Computed values

## YCu2Ga2 (I4/mmm), neutral Y vacancy, 25-atom cell
LDA results
near-Fermi-level density of states (DOS, window half-width ≈ 0.4 eV): 0.494 states/eV per atom

## W2B2C (Imm2)
N12 results
near-Fermi-level density of states (DOS, window half-width ≈ 0.4 eV): 0.391 states/eV per atom

## hafnium ruthenium germanide HfRuGe (Cc, no. 9), Bi atom occupying a Ge lattice site (BiGe) (next to 3 Hf and 6 Ru), 1 in 12
HSE06 results
near-Fermi-level density of states (DOS, window half-width ≈ 0.4 eV): 0.233 states/eV per atom

## Pt₄S₃Se₃Te₂ (P1, no. 1)
mBEEF results
near-Fermi-level density of states (DOS, window half-width ≈ 0.4 eV): 0.253 states/eV per atom

## Hf-Ti-Al compound HfTiAl₂ (P4/mmm, no. 123), neutral antisite Al on the Ti sublattice (AlTi), 32-atom cell
HSE06 results
near-Fermi-level density of states (DOS, window half-width ≈ 0.4 eV): 0.501 states/eV per atom

## Nb-Ni-Au compound Nb₆NiAu (Pm3̄, no. 200)
r2SCAN results
near-Fermi-level density of states (DOS, window half-width ≈ 0.4 eV): 1.136 states/eV per atom

## PtAl8 (I4/mmm)
HSE06 results
near-Fermi-level density of states (DOS, window half-width ≈ 0.4 eV): 0.340 states/eV per atom

## Hf-Fe-Pt compound HfFe₄Pt (F4̄3m, no. 216), neutral missing Hf atom (VHf), 24-atom cell
HSE06 results
near-Fermi-level density of states (DOS, window half-width ≈ 0.4 eV): 0.510 states/eV per atom
spin polarization ratio near the Fermi energy: -36.13 %
largest atomic spin magnetic moment: 3.034 μB